First-principles data

the gas-phase dissociative ionization e⁻ + NbF2Cl2 → NbFCl2 + F⁺ + 2 e⁻; PBE0-D3(BJ)//ωB97X-D3(BJ) (remark: not checked against measurements); minimum energy thermochemically required for the reaction at 0 K 22.90 eV
the gas-phase ion-pair formation e⁻ + MoI → Mo⁺ + I⁻ + e⁻; B2GP-PLYP-D3(BJ)//ωB97X-D3(BJ) (remark: not checked against measurements); minimum energy thermochemically required for the reaction at 0 K 6.80 eV
gas-phase dissociative ionization e⁻ + BMe3 → BMe2⁺ + CH3 + 2 e⁻; ωB97M-V//ωB97X-D3(BJ) (remark: not checked against measurements); minimum energy thermochemically required for the reaction at 0 K 10.35 eV
CH3I* → CH3* + I* on Ir(111); r2SCAN+rVV10//rev-vdW-DF2 (remark: not checked against measurements); reaction energy for separately adsorbed reactants and products -1.54 eV
freestanding HfO2 membrane with (001) faces and 6 cation layers, derived from the polar oIII polymorph (Pca2_1), polar axis along c, 1×2 supercell (52 Å²) with 2 OH⁻ adsorbed on the positive surface and 2 H⁺ on the negative surface, 1 Be substituting for Hf and 1 oxygen vacancy, dopants in the outermost cation layer of the negative polar surface; r2SCAN on r2SCAN+rVV10 geometries (remark: not checked against measurements; includes a lasting rearrangement of the host; sensitive to the arrangement of H); change in E_vac(positive polar face) − E_vac(negative polar face) due to doping -0.37 eV
perovskite phase of LaAlO3, film with 0% equibiaxial strain in the (001) plane, P-1 symmetry, axes a_pc ≤ b_pc, monodomain, cell fully clamped, 0 K; DFT-PBEsol (remark: not checked against measurements; its symmetry isn't settled); secant permittivity along the film normal between ±1 MV/cm 27.0; through-thickness polarization induced by a 1 MV/cm field 2.30 μC cm⁻²; ESD (1 MV/cm, field normal to film) 1.15 J/cm³
low-density non-crystalline InGaZnO4 (mass density 5.53 g/cm³), Ga atom (with a share of the trapped electrons; neighbours O at 1.81, 1.85 and 1.89 Å; nearest metal Zn at 2.59 Å; 1.56 Å from the defect) at an O vacancy (charge 0; the missing O was bonded to 1 In, 1 Ga and 1 Zn; nearest metals Ga at 1.6 Å, In at 1.8 Å, Zn at 1.9 Å, Zn at 3.1 Å and Zn at 3.1 Å); DFT (r2SCAN) (remark: such values missed their lab check; a learned potential made the glass; includes a lasting rearrangement of the glass; the sign means little, as η is near 1); quadrupole interaction constant C_Q of the ⁷¹Ga nucleus -14.7 MHz; asymmetry η_Q of the quadrupole coupling tensor 0.91
the reaction CH3I* → CH3* + I* on Ru/Si-terminated CsCl-type RuSi(110); rev-vdW-DF2 (remark: not checked against measurements); reaction energy for separately adsorbed reactants and products -0.80 eV
bare Cu(111), reaction Ru(EtCp)2 → C14H17Ru* + H* (by C-H scission; Ru(EtCp)2 = bis(ethylcyclopentadienyl)ruthenium) at a full inhibitor layer of diethyl sulfide (bound by Et2S → C4H9S* + ½ H2; 2.7 per nm²), 1.48 nm² cell; rev-vdW-DF2//r2SCAN+rVV10 (remark: not checked against measurements; the inhibitors move aside, over an unknown barrier); ΔE, separated reactants → adsorbed products 0.76 eV
reaction Ru(Cp)* → Ru(cyclo[CCHCHCHCH])* + H* on Ru(0001) precovered with 3.9 CN per nm², simulation cell of 1.02 nm² in the surface plane; rev-vdW-DF2 (remark: this method missed its lab check on clean surfaces' barriers); activation energy from the adsorbed reactant 0.96 eV; reverse activation barrier from the separately adsorbed products 0.79 eV
surface reaction cyclo[C(CH2CH3)(SiCl2)CHCHCHCH](ads) → EtCp(ads) + SiCl2(ads) on Si-terminated IrSi(011) (b < a < c setting); r2SCAN+rVV10//rev-vdW-DF2 (remark: the same calculation in rev-vdW-DF2 missed its lab check); activation energy from the adsorbed reactant 1.10 eV
magnesium- and titanium-codoped wurtzite AlN, with 16.7% and 16.7% of cation sites occupied, respectively, (0001) epitaxial film, +3% biaxial strain, alloy modeled by one Al32Mg8Ti8N48 SQS; DFT (r2SCAN) (remark: not checked against measurements); unit-cell edge length a 3.285 Å; lattice constant c 4.854 Å
amorphous indium zinc oxide with an atomic In:Zn ratio of 5:1, O atom (neighbours Zn at 2.03 Å (which has 4 O), In at 2.10 Å (5 O), In at 2.13 Å (6 O), Zn at 2.19 Å (5 O); H at 2.18 Å; 2.18 Å from the defect) at interstitial H (charge 0; as H on metal; nearest metals Zn at 1.9 Å, Zn at 2.8 Å, Zn at 3.0 Å, In at 3.0 Å and In at 3.1 Å); LAK on r2SCAN geometries (remark: a learned potential made the glass; this form is never the stable one in HSE06); ¹⁷O a_iso -87.0 MHz; ¹⁷O hyperfine principal value (smallest in magnitude) -64.0 MHz; ¹⁷O hyperfine coupling A_yy (intermediate-magnitude principal value) -64.0 MHz; largest-magnitude ¹⁷O A-tensor principal component -133 MHz
gas-phase reaction Ta(iPr)Cl4 → TaHCl4 + propene; CCSD(T)//PBE0-D3(BJ) (remark: not checked against measurements); reaction enthalpy change, ΔH_rxn (298 K) 108.9 kJ mol⁻¹
pristine Ru(0001) against a methylated amorphous SiO2 model of SiOCH bearing 2.8 Si-CH3 and 1.4 OH groups per nm², initial uptake of tricarbonyl(1,3-cyclohexadiene)ruthenium after the inhibitor acetic acid (100 Pa; a full layer wherever it stays), p_precursor = 10 Pa; transition-state theory on r2SCAN+rVV10 (no better than guessing on published processes) (remark: this method missed its lab check on sticking probabilities; first steps on ideal surfaces, not a film's selectivity; one patch of a glass that a learned potential made; the slab may have a lower form; this approach missed its lab check on selectivity; uptake on Ru(0001) is rough; uptake on SiOCH may be too high); log10 of the uptake selectivity for Ru(0001) over SiOCH (ratio of rates) at 150 °C -14.2; log10 of the uptake selectivity for Ru(0001) over SiOCH (ratio of rates) at 250 °C -12.1; log10 of the uptake selectivity for Ru(0001) over SiOCH (ratio of rates) at 350 °C -10.7
aluminum on Sc sites in the Al3Sc(111) / N-terminated WC-type TaN(0001) coincidence interface, interface supercell with 1:4 surface cells, twist 0°, TaN strain components -1.6% and -1.6%, 1 antisite atom per 0.87 nm²; DFT (r2SCAN) (remark: this method missed its lab check; an idealized interface, with no sites tried inside the TaN; the conductor would break within itself first; the fracture surfaces are metastable); antisite-induced change in W_sep per atom, Rice–Wang thermodynamic model, antisite on the Al3Sc fracture surface (negative if embrittling) 0.17 eV; change in the work of separation per unit area, antisite atom on the Al3Sc fracture surface 0.03 J/m2
fluorosilicate glass (SiOF) with 7 atomic percent fluorine (model composition Si36F8O68), one triplet O2 molecule, lowest-energy site in one cell, centered 3.02 Å from the nearest atom of the pristine glass, shortest contact O–F 3.02 Å; r2SCAN on r2SCAN+rVV10 geometries (remark: not checked against measurements; the glass is a bond-switching model; the search can miss sites where the gas takes an electron or reacts); solution energy E_sol (gas-phase reference, negative = bound) -0.10 eV
amorphous indium zinc oxide (1:2 In:Zn) with one O replaced by N, at an O site originally bonded to Zn at 1.93 Å, Zn at 2.07 Å, Zn at 2.07 Å, Zn at 2.15 Å, Zn at 2.16 Å; hybrid DFT (HSE06) (remark: a learned potential made the glass; not checked against measurements, and a related check on crystals missed; one site in one model); energy change on filling the oxygen vacancy from ½N2 (charge 0 before and -1 after, Fermi level at the conduction band edge, negative if favourable) 0.34 eV; energy change on filling the oxygen vacancy from ½N2 (charge +2 before and -1 after, Fermi level at the conduction band edge, negative if favourable) 1.77 eV
substitutional Ru at the Al site of the Σ5 (310)[001] symmetric tilt grain boundary in CsCl-type RuAl, one antisite atom per 0.84 nm²; DFT-PBEsol (remark: not checked against measurements); Rice-Wang Δ(2γ_int) per antisite atom, negative if embrittling, for the as-cleaved site of the antisite atom 1.36 eV
gaseous Si(tBu)F2, name: (tert-butyl)difluorosilicon; ωB97M-V//ωB97X-D3(BJ); electron affinity (adiabatic) 1.84 eV
hydroxylated monoclinic HfO2(-111) surface (2.3 terminal OH/nm², 2.3 bridging OH/nm²), Si atom (bonded to 3 Cl and Si) of intact adsorbed Si2Cl6, adsorbate coverage of 0.76 per nm²; r2SCAN+rVV10 (remark: partly dissociated, with a bond stretched by over 18%; at best metastable, as a reacted form is lower); minimum Si–Cl bond length 2.04 Å; Si-Cl bond length (max) 2.08 Å; internuclear distance of the silicon-silicon bond 2.36 Å; height relative to the topmost heavy atom of the surface before adsorption 2.9 Å
amorphous In-Ga-Zn-O (In:Ga:Zn = 2:2:1), Ga atom (bonded to 4 O; 3.64 Å from the defect) at interstitial H (charge -1; as a hydroxyl; nearest metals Ga at 2.6 Å, In at 2.6 Å, Ga at 2.6 Å, In at 2.7 Å and Ga at 3.1 Å); LAK on r2SCAN geometries (remark: such values missed their lab check; a learned potential made the glass; it may ionize in a larger cell; metals trap two of the electrons, and in HSE06 such forms are almost never as stable as charge +1); quadrupole interaction constant C_Q of the ⁷¹Ga nucleus 8.4 MHz
diamond cubic Si (space group Fd-3m), Au on Si's site next to B on Si's site, charge +1, spin 1/2, about C3v symmetry, nucleus: B with 3 Si at 2.06 Å and 1 Au at 2.23 Å, part of the defect and with the most spin; hybrid DFT (HSE06) (remark: sensitive to the k-mesh; in a test radical the isotropic part was over 25% off the all-electron value); smallest-magnitude ¹¹B A-tensor principal component 6.45 MHz; ¹¹B principal hyperfine component A_2 (intermediate in magnitude) 6.45 MHz; principal ¹¹B hyperfine coupling constant with the largest absolute value 59.0 MHz; core-polarization contribution to the ¹¹B isotropic hyperfine coupling constant -24.5 MHz
the reaction MoBr4(g) + N2H4(g) → Mo(s) + N2(g) + 4 HBr(g); RPBE//rev-vdW-DF2 (remark: this method missed its lab check, putting depositions too far uphill); electronic energy change of the reaction, ΔE 0.64 eV; Δ_rG at 200 °C, p_i = 1 bar for every gas -1.68 eV; Δ_rG at 300 °C, p_i = 1 bar for every gas -2.05 eV; Δ_rG at 400 °C, p_i = 1 bar for every gas -2.43 eV